Simulation summary

[CCSD(T)//ωB97X-D3(BJ)] gas-phase ligand-exchange reaction InF3 + SiCl4 → InClF2 + SiCl3F (remark: not checked against measurements): enthalpy of reaction at 298 K = -116.9 kJ/mol